SiO2(101) (α-cristobalite, 4.9 single silanols/nm²), reaction O-SiH2(NHtBu)* + N2O → O-SiH(NHtBu)(OH)* + N2 (oxidant's insertion; following O-H* + SiH2(NHtBu)2 → O-SiH2(NHtBu)* + tBuNH2; the grafted Si is bonded to one O of the surface), simulation cell of area 1.63 nm² by r²SCAN+rVV10 → change in outward dipole moment per cell from the pre-reaction to the post-reaction surface (any gaseous product removed) -0.06 e Å
slab model of the monoclinic HfO2 (001) surface (P21/c, free-standing, 2 cation layers), 2 O removed per 26 Å² of each surface, with 2 F added in place of each by r²SCAN+rVV10 (remark: not checked against measurements; the bare film is only metastable) → reaction energy relative to the bare film per O replaced by 2 F, consuming HF and releasing H2O (negative if favorable) -2.653 eV, ionization energy shift with respect to the bare film (referenced to the bulk band edge, average of both faces) 2.23 eV